Computed values

compound	symmetry	system	theory	heat of formation [eV atom⁻¹]
orthorhombic Ti2TaMn3Ge3	Amm2, #38	-	PBEsol	-0.5
InThMo2N5	P4/mmm	-	r2SCAN	-0.6
Ni5PtO8	Immm	-	r²SCAN+U	-1.0
orthorhombic VCo3Be2	Pmma, #51	-	r2SCAN	-0.2
monoclinic Ca3Hf2Ge	Pm, #6	-	r2SCAN	-0.3
cubic KTlGe2Te3	P2_13, #198	-	r²SCAN+rVV10	-0.3
rhombohedral HfTa2W4	R-3m, #166	-	r2SCAN	-0.1
MgTaO3	P-1	no spin	r2SCAN	-2.9